Calculated properties

At the DFT-PBEsol level, tetragonal Sn2AlMgBa (space group I-4m2, no. 119) ([001], [100] shear strain component = +1.5%) shows a lowest optical-branch frequency at the BZ center (negative for an imaginary mode) of 47.20 1/cm.